Relaxed structures from a DFT study of the gas-phase silylation WOF4 + SiHCl3 → WO(SiCl3)F3 + HF

They can include metastable forms and fragments. Learned potentials proposed many of the starting structures.

The products' complex (3 Cl, 4 F, 1 H, 1 O, 1 Si and 1 W atoms, singlet), relaxed in ωB97X-D3(BJ):
11
pbc="F F F"
W 0.983 0.814 0.168
F -0.396 1.995 -0.195
F 1.571 1.817 1.632
F 1.689 -0.755 0.853
F -0.566 0.328 1.974
O 1.935 1.019 -1.188
Cl -1.601 -0.022 -2.579
Si -0.619 -0.856 -1.013
H -1.229 -0.298 1.686
Cl 0.333 -2.531 -1.649
Cl -2.101 -1.509 0.312
